At the DFT-r2SCAN level, Mo3Au5 in Cmmm shows a density of states N(E) averaged over approximately EF ± 0.2 eV of 0.930 states/eV per atom. At the DFT (LDA) level, CaPb3 in Pm-3m (-3% biaxial strain in the (001) plane) (remark: doubtful) shows a density of states N(E) averaged over approximately EF ± 0.2 eV of 0.415 states/eV per atom and an average Fermi velocity of 5.717 10⁵ m/s. At the DFT (LDA) level, HfVMo2N2 in Amm2 shows a density of states N(E) averaged over approximately EF ± 0.2 eV of 0.695 states/eV per atom. According to TM, NbSn2Se2S4 in C2/m (+1.5% biaxial strain in the (001) plane, other dimensions held) has a density of states N(E) averaged over approximately EF ± 0.2 eV of 0.273 states/eV per atom. According to TASK, Cu3Pt in #25 (-2% uniaxial strain along [010]) has a density of states N(E) averaged over approximately EF ± 0.2 eV of 0.286 states/eV per atom and an average Fermi velocity of 7.210 10⁵ m/s. At the DFT-PBEsol level, ScRuSn5 in P4/mmm shows a density of states N(E) averaged over approximately EF ± 0.2 eV of 0.515 states/eV per atom, a Voigt–Reuss–Hill shear modulus of 25.45 GPa, a Hill-averaged Young's modulus of 69.36 GPa, an elastic constant C11 of 115.1 GPa, an elastic constant C12 of 70.26 GPa and an elastic constant C13 of 68.39 GPa. According to DFT (LDA), La4VP2Se in P2/m (remark: not the ground state) has a density of states N(E) averaged over approximately EF ± 0.2 eV of 0.565 states/eV per atom, a spin polarization ratio near the Fermi energy of 16.45 % and a highest spin magnetic moment among all atomic sites of 3.672 μ_B. At the DFT-HSE06 level, Cd5TiSc4 in #123 (+0.5% biaxial strain in the (110) plane) shows a density of states N(E) averaged over approximately EF ± 0.2 eV of 0.535 states/eV per atom, a spin polarization ratio near the Fermi energy of -4.91 % and a highest spin magnetic moment among all atomic sites of 1.183 μ_B. At the BEEF-vdW level, Ga3Cd in #65 (+2% uniaxial strain along [010], other dimensions held) shows a density of states N(E) averaged over approximately EF ± 0.2 eV of 0.418 states/eV per atom and an axial stress under uniaxial loading (tensile positive) of 1.257 GPa. According to DFT-PBEsol, Al4IrNiLu2 in #38 (-1.5% biaxial strain in the (010) plane) has a density of states N(E) averaged over approximately EF ± 0.2 eV of 0.552 states/eV per atom, an E(ε) − E(0) of 3.992 meV/atom and a mean in-plane normal stress in the tension-positive convention of -2.332 GPa. According to DFT-r2SCAN, Sc5P4S in #139 (at 6 GPa) has a density of states N(E) averaged over approximately EF ± 0.2 eV of 0.184 states/eV per atom. At the WC level, Ni3Au2CuSn2 in Pm shows a density of states N(E) averaged over approximately EF ± 0.2 eV of 0.573 states/eV per atom. According to DFT-HSE06, InAu5 in #189 has a density of states N(E) averaged over approximately EF ± 0.2 eV of 0.249 states/eV per atom. At the DFT-PBEsol level, GaIn3Ni4Ba2 in #115 (on the lattice of Ba2Pt4In3Ga) (remark: doubtful) shows a density of states N(E) averaged over approximately EF ± 0.2 eV of 0.824 states/eV per atom. According to DFT-r2SCAN, CoPtPd5 in R3m has a density of states N(E) averaged over approximately EF ± 0.2 eV of 1.218 states/eV per atom, a spin polarization ratio near the Fermi energy of -41.81 % and a highest spin magnetic moment among all atomic sites of 2.254 μ_B. According to DFT-r2SCAN, MgAu3 in #139 has a density of states N(E) averaged over approximately EF ± 0.2 eV of 0.279 states/eV per atom, an average Fermi velocity of 12.33 10⁵ m/s, a Voigt–Reuss–Hill shear modulus of 30.72 GPa, a Hill-averaged Young's modulus of 85.24 GPa, an elastic constant C11 of 152.4 GPa and an elastic constant C12 of 104.8 GPa.